DFT results

Within rev-vdW-DF2, a (110) film of SrCaAuAg (about 8 Å thick, with Cu for the outermost Ag) is found to have a density of states within about 0.2 eV of the Fermi level of 0.658 states/eV per atom. Within DFT-r2SCAN, the (100) surface of Cu8In (space group I4/mmm) (15.5 Å film) (remark: doubtful) is found to have a density of states within about 0.2 eV of the Fermi level of 0.342 states/eV per atom. Nb7Mo (space group I4/mmm) was studied in r²SCAN+D3(BJ)-ATM, where its density of states within about 0.2 eV of the Fermi level equals 1.239 states/eV per atom. A (010) film of HfCo6Zn5 (about 12 Å thick ({110} on the underlying cubic axes)) was studied in N12, where its density of states within about 0.2 eV of the Fermi level equals 1.103 states/eV per atom.